Computed values

## uncoated NiAl(110) substrate, ordered monolayer of the carboxylic acid C5H10O2 (R-COOH → RCOO* + ½ H2, R = butyl), 4.33 molecules per nm², 1 per cell
rev-vdW-DF2 results
number of gauche dihedrals in the tail chains: 0 per cell
mean molecule–substrate bond count: 2 per molecule
mean bond length between adsorbate O and surface Al: 1.90 angstrom

## uncoated RuAl(110) substrate, ordered monolayer of the phosphonic acid C6H6F9O3P (R-PO(OH)2 → RPO3H* + ½ H2, R = 1H,1H,2H,2H-perfluorohexyl), 2.28 molecules per nm², 2 per cell
rev-vdW-DF2 results
remark: r2SCAN+rVV10's magnetism here may be an artefact
number of gauche dihedrals in the tail chains: 0 per cell
mean molecule–substrate bond count: 3.5 per molecule
mean bond length between adsorbate O and surface Al: 1.96 angstrom
mean bond length between adsorbate O and surface Ru: 2.42 angstrom

## clean Al(111), ordered monolayer of the thiol C12H26S (R-SH → RS* + ½ H2, R = dodecyl), 4.15 molecules per nm², 2 per cell
rev-vdW-DF2 results
number of gauche dihedrals in the tail chains: 0 per cell
mean molecule–substrate bond count: 2 per molecule
mean bond length between adsorbate S and surface Al: 2.46 angstrom

## bare RuO2(110), ordered monolayer of the sulfonic acid C8H18O3S (R-SO3H → RSO3* + H*, R = octyl, H* on a surface anion), 5.1 molecules per nm², 2 per cell
rev-vdW-DF2 results
remark: r2SCAN+rVV10's magnetism here may be an artefact; not every molecule is bonded to the surface; protons moved, so the layer isn't quite the equation's product; without spin, though the layer may be magnetic
number of gauche dihedrals in the tail chains: 0 per cell
mean molecule–substrate bond count: 1 per molecule
mean bond length between adsorbate O and surface Ru: 2.10 angstrom